DFT results

Zr2Pd2SnGe (Pm) was studied in r2SCAN, where its average Bader volume of Zr equals 15.1 Å3, its average Bader volume of Pd equals 22.4 Å3, its average Bader volume of Sn equals 24.9 Å3 and its average Bader volume of Ge equals 22.2 Å3. C10H10Cl2N2O (P-1) was studied in r²SCAN with spin–orbit coupling, where its r²SCAN bandgap including SOC equals 3.87 eV. Cs2PtI6 (Fm-3m) was studied in r²SCAN+rVV10, where its energy above the ground-state hull equals 0.0 meV atom⁻¹, its cohesion energy equals 2.79 eV atom⁻¹, its crystallographic density Dx equals 5.58 g/cm^3 and its energy of formation including the spin-orbit interaction equals -0.956 eV atom⁻¹. Zr3C2Sb (P6_3/mmc) was studied in r2SCAN, where its intensity reflection coefficient at 450 nm equals 43 %, its intensity reflection coefficient at 550 nm equals 49 %, its intensity reflection coefficient at 633 nm equals 60 % and its intensity reflection coefficient at 650 nm equals 60 %.